1. Y2AgGa (P4/mmm): DFT (PBEsol) lowest ω_opt(Γ) (< 0 if imaginary) 96.62 cm^-1
2. 1T-tin(IV) selenide (No. 164): PBE+D3(BJ) E_f -0.37 eV per atom; vs expt.: formation enthalpy = -0.4308 eV/atom (298 K)
3. BaCaTi2O6 (No. 44), [100] axis strained uniaxially by -1%: DFT (PBE) ⟨ε⊥⟩ 0.121 %
4. Sn2GeTe3 (No. 164), uniaxially strained by +2.4% along [1-100], zero transverse strain: DFT (PBE) strain energy 4.116 meV atom⁻¹, uniaxial stress σ (positive in tension) 1.859 GPa